Computed values

Calculations on Ag3Tl2BiO6 (C2/m) with r2SCAN+D4 (remark: doubtful: the cell and its end members may not have kept one structure) yield an energy of mixing from AgTlO2 and AgBiO2 in the R-3m structure of -25.51 meV/atom.